Zr$_{2}$MgH$_{6}$ (P$\bar{3}$m1), reaction: release_H2 by the RPA on a reaction (on r²SCAN's orbitals) => RPA H$_{2}$ release energy 0.68 eV per molecule